{"compound": "clean AlAs (110) facet", "system": "reaction Si (adatom) + Al (top layer) → Si (top layer) + Al (adatom) (incorporation of an adatom), 1.36 nm² cell", "method": "rev-vdW-DF2//r²SCAN+rVV10", "remark": "not checked against measurements", "incorporation energy (negative if favourable) [eV]": -0.12}